Computed values

Within PBE+D3(BJ), the neutral Se_Ta defect in hexagonal TaMoSe₄ in P6̄m2, No. 187 (24-atom simulation cell) is found to have a mean outward shift of the defect site's first shell of neighbours of 0.112 Å and a largest shift of a host atom of 0.144 Å.